According to DFT-HSE06, a sulfur-for-iodine substitution (S_{I}) in a sheet of CaTlTeI (1/9 substitution) (remark: doubtful) has an electron affinity χ of 5.7 eV. At the DFT (LDA) level, the (110) surface of LiGaSi (F-43m) (4.1 Å film) shows a surface energy σ of 1.0 J/m2. At the DFT-r2SCAN level, neutral ruthenium on the copper site (Ru_{Cu}) in NbRu₂Cu (P4/mmm, #123) (32 atoms per supercell) shows a mean outward relaxation of the nearest neighbours around the defect of 0.009 Å and a largest atomic shift in the host crystal of 0.037 Å. According to DFT-r2SCAN, Ni3SiGe3 (Cm) has a calculated density of 7.204 g/cc, a mean nearest-neighbour (NN) spacing of 2.375 Å, an avg. distance from Si to its 6 NNs of 2.429 Å and an avg. distance from Ge to its 6 NNs of 2.453 Å. According to DFT-r2SCAN, neutral oxygen in an interstitial position (Oᵢ) in CaMgIn (I4/mmm, #139) (30 atoms per supercell) has a density of electronic states g(E) within roughly 0.4 eV on either side of the Fermi level of 0.593 states/eV per atom. According to DFT-HSE06, ZrTi₂Pd₄Sb₄ (I4̄2m, #121) has a calculated density of 7.739 g/cc, a mean nearest-neighbour (NN) spacing of 2.644 Å, a unit-cell parameter a of 6.210 Å, a c of 12.24 Å, an avg. distance from Zr to its 4 NNs of 2.678 Å and an avg. distance from Ti to its 4 NNs of 2.626 Å. According to HSEsol, a lutetium-for-scandium substitution (Lu_{Sc}) in Heusler ScCu₂Ga (1/8 substitution) has a density of electronic states g(E) within roughly 0.4 eV on either side of the Fermi level of 0.249 states/eV per atom. At the MN12-L level, Si₄C (C2, #5) shows a computed largest spacing between adjacent energy levels near the Fermi level of 0.858 eV and a computed E_gap (HOMO-LUMO) of 0.858 eV. When Si0.8C0.2 (alloy, amorphous) is measured, the band gap is 2.0 eV (film, plasma-deposited from SiH4 and C2H4). According to DFT-HSE06, a manganese-for-cobalt substitution (Mn_{Co}) in Mo₂IrCo (P4/mmm, #123) (1/8 substitution) has a density of electronic states g(E) within roughly 0.4 eV on either side of the Fermi level of 0.512 states/eV per atom. According to DFT (LDA), NbAu₂ (I4/mmm, #139) has a density of electronic states g(E) within roughly 0.4 eV on either side of the Fermi level of 0.697 states/eV per atom. At the DFT-r2SCAN level, the Tl₂RuCl₂Br₄(001) surface (C2/m, #12) (5.8 Å thick) shows a mean nearest-neighbour (NN) spacing of 2.596 Å, a vertical distance between the film's topmost and bottommost nuclei of 2.897 Å and a shortest interatomic distance d_min of 2.305 Å. At the DFT-r2SCAN level, LaZn2GaAl (Imm2) shows a unit-cell parameter a of 4.241 Å, a cell length b of 4.258 Å, a c of 10.87 Å, a calculated density of 6.200 g/cc, a mean nearest-neighbour (NN) spacing of 2.667 Å and a shortest interatomic distance d_min of 2.494 Å.